Calculated properties

- hydrogen interstitial (H_i) in amorphous InGaZnO₄, H attached to both Ga (1.59 Å) and Zn (1.83 Å), 2.43 Å from the closest O, charge state q = -1: r²SCAN (remark: a learned potential made the glass; this method's wavenumbers just missed their lab check) highest harmonic vibrational frequency of H 1834 cm^-1, Bader charge of H -0.42 e
- an O vacancy holding one H in amorphous In-Ga-Zn oxide (In:Ga:Zn = 1:1:2), charge +1, with H bonded to Zn at 1.71 Å, In at 1.99 Å, In at 2.45 Å, and 2.61 Å from the nearest O: r²SCAN (remark: a learned potential made the glass; this method's wavenumbers just missed their lab check) highest harmonic vibrational frequency of H 1394 cm^-1, Bader charge of H -0.48 e